When Pb$_{3}$STe$_{3}$Zn (Amm2, #38) is calculated with DFT-PBEsol, the average electron effective mass is 0.18 mₑ.
When Al$_{2}$B$_{4}$N$_{5}$P (R3, #146) is calculated with PBEsol+D3, the average electron effective mass is 0.80 mₑ.